Computed values

Within DFT (r2SCAN), InAgS2 in P3m1, No. 156 (remark: without LO-TO splitting) is found to have a highest zone-center phonon frequency of 337 cm⁻¹.

Within PET-MAD-S 1.6 (machine-learned potential), In3BN2As2 in Pmm2 (remark: without LO-TO splitting) is found to have a highest zone-center phonon frequency of 662 cm⁻¹.

Within PET-OMAD-S (machine-learned potential), CdAgKS2 in P2/c, No. 13 (remark: without LO-TO splitting) is found to have a highest zone-center phonon frequency of 344 cm⁻¹.

Be2SSe in I-42d was studied in PET-OMAD-S (machine-learned potential) (remark: without LO-TO splitting), where its highest zone-center phonon frequency equals 626 cm⁻¹.

Sn2AuMg in Cmcm, No. 63 was studied in PET-OMat-S (machine-learned potential) (remark: without LO-TO splitting), where its highest zone-center phonon frequency equals 150 cm⁻¹.

CrPbLi2O4 in I-42m, No. 121 was studied in SevenNet-l3i5 (machine-learned potential) (remark: without LO-TO splitting), where its highest zone-center phonon frequency equals 654 cm⁻¹.

Al9Ag2Cu4 in P-1, No. 2 was studied in PET-MAD-S 1.6 (machine-learned potential) (remark: without LO-TO splitting), where its highest zone-center phonon frequency equals 334 cm⁻¹.

Within SevenNet-l3i5 (machine-learned potential), CoRu2Mo in Pmm2, No. 25 (remark: without LO-TO splitting) is found to have a highest zone-center phonon frequency of 226 cm⁻¹.

Within PET-OMat-S (machine-learned potential), Sc2NiS4 in Fd-3m, No. 227 (remark: not the ground state; without LO-TO splitting) is found to have a highest zone-center phonon frequency of 337 cm⁻¹.

Cu3AsSe3 in R3c, No. 161 was studied in SevenNet-l3i5 (machine-learned potential) (remark: without LO-TO splitting), where its highest zone-center phonon frequency equals 217 cm⁻¹.

Within MACE-MPA-0 (machine-learned potential), Rb5CuAs2 in R-3m (remark: without LO-TO splitting) is found to have a highest zone-center phonon frequency of 251 cm⁻¹.

Within PET-MAD-S 1.6 (machine-learned potential), AlAuS2 in R3m, No. 160 (remark: without LO-TO splitting) is found to have a highest zone-center phonon frequency of 477 cm⁻¹.